First-principles data

r2SCAN-D4/SMD//B3LYP-D4 predicts that low-k OSG hydrolysis in water with H2SO4 assisting (cluster Si(CH3)3-OSiH3, Si-O bond broken) (3 extra explicit H2O, [preassociated etchant] = 1 M, associative mechanism) (remark: this method missed its lab check) has a complexation free energy at 25 °C (reactant complex minus separated reactants) of 24.3 kJ mol⁻¹, a ΔG_TS1 referenced to the separate reactants (Si–O bond making and H transfer, T = 25 °C) of 95.7 kJ mol⁻¹, a Gibbs free energy of the intermediate (adduct) relative to the separated reactants at 25 °C of 90.5 kJ mol⁻¹, a Gibbs free energy ΔG at 25 °C of the second transition state, in which the Si–O bond breaks and H is transferred, referenced to infinitely separated reactants of 91.2 kJ mol⁻¹ and a ΔGPC relative to isolated reactants (T = 25 °C) of 30.9 kJ mol⁻¹.
r2SCAN on HSE06 geometries predicts that Fe on Hf's site in monoclinic HfO2 (P21/c) (charge +1, spin 5/2, about C1 symmetry, nucleus: O with 1 Fe at 1.87 Å and 2 Hf at 2.09 to 2.10 Å, 1.87 Å from the atom with the most spin) has a quadrupolar coupling constant χ of oxygen-17 of -4.72 MHz and an integrated spin magnetization in the atom's Voronoi volume of 0.049 electrons.